Computed values

harmonic phonons in HSE06 (as a correction to r²SCAN's) predicts that α-quartz GeO2 in P3121 has a HSE06-calculated single-axis √⟨u²⟩ of Ge at T = 298 K of 0.09 angstrom and a centroid of the Ge partial vibrational density of states (VDOS) in HSE06 of 305 cm⁻¹.